{"compound": "Zr3Pt2Se10", "space_group": "C2/m, No. 12", "method": "PET-MAD-S 1.6+D3(BJ) (machine-learned potential)", "bulk modulus [GPa]": 33}
{"compound": "CaCo4As2", "space_group": "P42/mnm, No. 136", "method": "PBEsol", "bulk modulus [GPa]": 165}
{"compound": "CuZn2Al", "space_group": "I4/mmm, No. 139", "method": "PBEsol", "bulk modulus [GPa]": 106}
{"compound": "Pd2Ga2Al", "space_group": "P-3m1, No. 164", "method": "PET-OMat-S (machine-learned potential)", "bulk modulus [GPa]": 108}
{"compound": "ordered WGe0.2Si1.8", "space_group": "I4mm, No. 107", "method": "PET-MAD-S 1.6 (machine-learned potential)", "bulk modulus [GPa]": 200}
{"compound": "H4NF", "space_group": "P-43m, No. 215", "method": "vdW-DF3-opt2", "bulk modulus [GPa]": 53}
{"compound": "CuAg5Sn2Sb2", "space_group": "Pm, No. 6", "method": "PBEsol", "bulk modulus [GPa]": 86}
{"compound": "WInO4", "space_group": "Cmmm, No. 65", "method": "PBEsol", "bulk modulus [GPa]": 200}